tetragonal KPN2 [I-42d]
functional: r²SCAN
3p orbital population per K atom (occupied states): 6.0
centroid of the occupied K 3p PDOS (E_VBM = 0): -13.51 eV
3p orbital population per P atom (occupied states): 1.5
centroid of the occupied P 3p PDOS (E_VBM = 0): -7.44 eV
2p orbital population per N atom (occupied states): 4.5
centroid of the occupied N 2p PDOS (E_VBM = 0): -3.46 eV

hexagonal Sc3Zr3IrTe2 [P-62m]
functional: r²SCAN
5s orbital population per Te atom (occupied states): 1.6
Te 5s-band center vs. E_F (occupied states): -13.14 eV
5p orbital population per Te atom (occupied states): 4.3
Te 5p-band center vs. E_F (occupied states): -5.07 eV

hexagonal Ba4Pd2CuZn [P-6m2]
functional: r2SCAN+rVV10
3d orbital population per Zn atom (occupied states): 10
Zn 3d-band center vs. E_F (occupied states): -7.36 eV

monoclinic Y3Mg4Cu2 [C2/m]
functional: r²SCAN
4d orbital population per Y atom (occupied states): 2.5
Y 4d-band center vs. E_F (occupied states): -1.46 eV
3d orbital population per Cu atom (occupied states): 9.7
Cu 3d-band center vs. E_F (occupied states): -3.39 eV

Sr2PtRhN2 [Pmmm]
functional: r²SCAN
5d orbital population per Pt atom (occupied states): 8.6
Pt 5d-band center vs. E_F (occupied states): -3.82 eV
4d orbital population per Rh atom (occupied states): 8.0
Rh 4d-band center vs. E_F (occupied states): -2.32 eV
2p orbital population per N atom (occupied states): 4.3
N 2p-band center vs. E_F (occupied states): -4.37 eV

Sc2NiGa5 [I4/mmm]
functional: r²SCAN
4p orbital population per Ga atom (occupied states): 2.2
Ga 4p-band center vs. E_F (occupied states): -3.63 eV

monoclinic C10H16Cl4CoN6O2 [C2/c]
functional: r2SCAN+rVV10
2p orbital population per N atom (occupied states): 3.2
centroid of the occupied N 2p PDOS (E_VBM = 0): -6.61 eV
1s orbital population per H atom (occupied states): 0.5
centroid of the occupied H 1s PDOS (E_VBM = 0): -7.09 eV
3p orbital population per Cl atom (occupied states): 5.6
centroid of the occupied Cl 3p PDOS (E_VBM = 0): -2.67 eV

tetragonal SrFeSi [P4/nmm]
functional: r2SCAN+rVV10
3d orbital population per Fe atom (occupied states): 6.8
Fe 3d-band center vs. E_F (occupied states): -2.71 eV
3p orbital population per Si atom (occupied states): 3.6
Si 3p-band center vs. E_F (occupied states): -2.65 eV